Simulation summary

diamond cubic Si, vanadium interstitial, defect charge 0, electron spin 5/2, local symmetry close to T$_{d}$
functional: PBEsol on HSE06 geometries
remark: the ground state is unsure
summed spin population Σρ(Si): 2.79 electrons
summed spin population Σρ(V): 2.21 electrons